First-principles data

monoclinic hafnium oxide (P2₁/c), In-on-Hf substitution complexed with a Ta-on-Hf substitution (InHf–TaHf), charge -1, spin 1/2, about C1 symmetry, nucleus: O with 3 Hf at 2.12 to 2.27 Å and 1 Ta at 2.18 Å, 2.18 Å from the atom with the most spin / r²SCAN on HSE06 geometries / ¹⁷O nuclear quadrupole coupling e²Qq/h 1.14 MHz / site spin magnetisation (Voronoi-cell integration) 0.035 electrons